First-principles data

Task: estimate the r²SCAN with HSE06's shift result for amorphous Nb58La18Ge13Ga11 oxide (remark: a learned potential made the glass).
Answer: calculated Tauc gap 4.43 eV and refractive index at 633 nm 2.041

Q: What does r2SCAN give for amorphous Zr81Al13Sc6 oxynitride with 50% N (remark: a learned potential made the glass)?
A: The static dielectric constant is 28.0.

Q: What does r²SCAN with HSE06's shift give for non-crystalline Ga30Sb11Se59 (remark: a learned potential made the glass; this method failed a lab check: Tauc gap, between like materials)?
A: The calculated Tauc gap is 1.55 eV.

Task: estimate the r²SCAN+rVV10 result for non-crystalline 69.3ZrO2·30.7Al2O3 (remark: a learned potential made the glass).
Answer: density 4.610 g/cm³, Young's modulus 151 GPa, mean coordination of the cations 5.70, mean bond length 2.014 Å and formation energy -3.47 eV/atom

Q: What does r²SCAN+rVV10 give for non-crystalline Al0.54Ba0.25Si0.16Sr0.05O1.187N0.162 (remark: a learned potential made the glass)?
A: The density is 3.730 g/cm³, the Young's modulus is 76.8 GPa, the mean coordination of the cations is 5.04, the mean bond length is 2.215 Å and the formation energy is -2.97 eV/atom.

Q: What does r²SCAN with HSE06's shift give for amorphous Sb19As9Te65Se7 (remark: a learned potential made the glass; this method failed a lab check: Tauc gap, between like materials)?
A: The calculated Tauc gap is 0.632 eV.

Q: What does r2SCAN give for a-Zr73Ta20Fe7 (remark: a learned potential made the glass)?
A: The density is 8.284 g/cm³, the mean coordination is 12.4, the mean bond length is 3.123 Å and the formation energy is 0.154 eV/atom.

Task: estimate the r²SCAN with HSE06's shift result for non-crystalline As46Se54 (remark: a learned potential made the glass).
Answer: refractive index at 1550 nm 2.915

Q: What does r2SCAN give for non-crystalline 33.3La2O3·39.4ZrO2·18.2Al2O3·9.1HfO2 (remark: a learned potential made the glass)?
A: The static dielectric constant is 20.8.

Task: estimate the a learned potential result for non-crystalline Si18As27Te45.1Se9.9.
Answer: density 4.520 g/cm³, number density 30.03 atoms/nm³ and mean coordination 2.665

Q: What does r²SCAN with HSE06's shift give for non-crystalline 73.9SiO2·8.7Al2O3·17.4ZrO2 (remark: a learned potential made the glass)?
A: The calculated Tauc gap is 5.99 eV and the refractive index at 633 nm is 1.570.

Q: What does r²SCAN with HSE06's shift give for non-crystalline 47.1In2O3·32.4MgO·20.6SnO2 (remark: a learned potential made the glass)?
A: The refractive index at 633 nm is 2.042.

Task: estimate the r²SCAN with HSE06's shift result for non-crystalline (ZnO)0.667(In2O3)0.213(Ga2O3)0.12 (remark: a learned potential made the glass).
Answer: refractive index at 633 nm 2.073

Task: estimate the r²SCAN+rVV10 result for non-crystalline As25S75 (remark: a learned potential made the glass).
Answer: density 2.621 g/cm³, Young's modulus 11.4 GPa, mean coordination 2.25, mean bond length 2.203 Å and formation energy -0.0125 eV/atom

Q: What does r2SCAN give for non-crystalline 39.1Al2O3·37.7HfO2·17.4SiO2·5.8Y2O3 (remark: a learned potential made the glass)?
A: The static dielectric constant is 11.4.

Q: What does r²SCAN+rVV10 give for amorphous Ge37Sb14Te39Se10 (remark: a learned potential made the glass)?
A: The density is 5.540 g/cm³, the Young's modulus is 28.8 GPa, the mean coordination is 2.97, the mean bond length is 2.709 Å and the formation energy is 0.0199 eV/atom.

Q: What does r²SCAN with HSE06's shift give for amorphous Zn29Hf27In24Ga20 oxide (remark: a learned potential made the glass)?
A: The refractive index at 633 nm is 2.000.

Q: What does r²SCAN with HSE06's shift give for non-crystalline 63Ta2O5·31.9ZrO2·5Nb2O5 (remark: a learned potential made the glass)?
A: The calculated Tauc gap is 4.72 eV and the refractive index at 633 nm is 2.110.

Q: What does r²SCAN with HSE06's shift give for non-crystalline Ge45As22Se33 (remark: a learned potential made the glass)?
A: The refractive index at 1550 nm is 3.966.

Q: What does r2SCAN give for non-crystalline 58TiO2·13.6Ta2O5·28.4TeO2 (remark: a learned potential made the glass)?
A: The static dielectric constant is 25.1.

Task: estimate the r²SCAN with HSE06's shift result for non-crystalline Ge32Sb10Te58 (remark: a learned potential made the glass; this method failed a lab check: Tauc gap, between like materials).
Answer: calculated Tauc gap 0.488 eV

Task: estimate the r²SCAN with HSE06's shift result for non-crystalline 61.3Ta2O5·38.7TiO2 (remark: a learned potential made the glass).
Answer: calculated Tauc gap 4.32 eV and refractive index at 633 nm 2.173

Task: estimate the r2SCAN result for non-crystalline Ge35Sb16Te49 (remark: a learned potential made the glass).
Answer: static dielectric constant 37.3

Q: What does r2SCAN give for non-crystalline Hf0.44Si0.31La0.25O1.295N0.387 (remark: a learned potential made the glass)?
A: The static dielectric constant is 17.4.

Task: estimate the r²SCAN+D3 result for non-crystalline Ga12Ge20Te68 (remark: a learned potential made the glass).
Answer: calculated gap without tail states 0.93 eV

Task: estimate the r²SCAN+D3 result for non-crystalline Ge26Se74 (remark: a learned potential made the glass).
Answer: calculated gap without tail states 1.76 eV

Q: What does r²SCAN with HSE06's shift give for non-crystalline 33.3La2O3·53.3ZrO2·13.3HfO2 (remark: a learned potential made the glass)?
A: The calculated Tauc gap is 5.20 eV and the refractive index at 633 nm is 2.104.

Q: What does r²SCAN+rVV10 give for amorphous Sn64Ga36 oxide (remark: a learned potential made the glass)?
A: The density is 6.189 g/cm³, the Young's modulus is 129 GPa, the mean coordination of the cations is 5.47, the mean bond length is 2.017 Å and the formation energy is -1.82 eV/atom.

Task: estimate the r²SCAN+rVV10 result for non-crystalline 34.4B2O3·23Al2O3·36.1GeO2·6.6P2O5 (remark: a learned potential made the glass).
Answer: density 2.854 g/cm³, Young's modulus 64.4 GPa, mean coordination of the cations 3.77, mean bond length 1.616 Å and formation energy -2.48 eV/atom

Q: What does r²SCAN with HSE06's shift give for non-crystalline 64.7ZnO·10.2In2O3·9.6Ga2O3·15.6SnO2 (remark: a learned potential made the glass)?
A: The refractive index at 633 nm is 2.048.

Q: What does r2SCAN give for amorphous Si82H18 at 2.319 g/cm³ (remark: a learned potential made the glass)?
A: The static dielectric constant is 14.8.

Q: What does r²SCAN+rVV10 give for non-crystalline Si61N39 (2.618 g/cm3) (remark: a learned potential made the glass)?
A: The Young's modulus is 173 GPa, the mean coordination is 3.59, the mean bond length is 1.974 Å, the formation energy is -0.576 eV/atom and the pressure is -4.1 GPa.